BaVRuO₆ (112̄0) (No. 149), slab thickness = 5.1 Å by HSE12 (remark: not the ground state) -> calculated E_gap 3.3 eV
zircon-type YCrO₄ (110), slab thickness = 5.0 Å by PBEsol -> calculated E_gap 0.0 eV